Simulation summary

Q: What does r²SCAN+rVV10 give for a Cs4MgS3(100) slab in P-1, #2 (remark: about 1.6 eV less on a face of like energy)?
A: The VBM depth below vacuum (semi-local functional) is 3.57 eV and the electron affinity (semilocal DFT) is 0.66 eV.

Task: estimate the r2SCAN result for the (102) surface of La2WO6 in P212121 (against: GaAs) (remark: about 0.5 eV more on a face of like energy).
Answer: VBM depth below vacuum (semi-local functional) 6.19 eV and electron affinity (semilocal DFT) 2.36 eV

Task: estimate the r²SCAN+rVV10 result for an InAlWO6(11-20) slab in P321, #150 (remark: from the mean of two faces 0.6 eV apart; about 0.8 eV more on a face of like energy).
Answer: VBM depth below vacuum (semi-local functional) 7.06 eV and electron affinity (semilocal DFT) 3.91 eV

Task: estimate the r²SCAN+rVV10 result for a BiZnF7(001) slab in Pmma, #51.
Answer: VBM depth below vacuum (semi-local functional) 9.13 eV and electron affinity (semilocal DFT) 7.49 eV

Q: What does r²SCAN+rVV10 give for a BaLaHfTaO4N2(010) slab in Cmc21, #36?
A: The VBM depth below vacuum (semi-local functional) is 2.02 eV and the electron affinity (semilocal DFT) is -0.04 eV.

Q: What does r²SCAN+rVV10 give for an Ag4SCl2(100) slab in Fd-3m, #227 (remark: the crystal distorts in a learned potential)?
A: The VBM depth below vacuum (semi-local functional) is 6.34 eV and the electron affinity (semilocal DFT) is 5.36 eV.

Q: What does r2SCAN give for a CaSnF6(01-12) slab in R-3, #148 (against: CdTe)?
A: The VBM depth below vacuum (semi-local functional) is 10.67 eV and the electron affinity (semilocal DFT) is 3.98 eV.

Task: estimate the r²SCAN+rVV10 result for a Hg3ZnF4(100) slab in P21/c, #14.
Answer: VBM depth below vacuum (semi-local functional) 6.60 eV and electron affinity (semilocal DFT) 5.22 eV